Computed values

DFT-r2SCAN run on Pt2PN3 [No. 4] finished: volume = 11 Å³ per atom
DFT-PBEsol run on Ti3Au2In [No. 123], at a pressure of 16 GPa finished: density of states within about 0.2 eV of the Fermi level = 1.054 states/eV per atom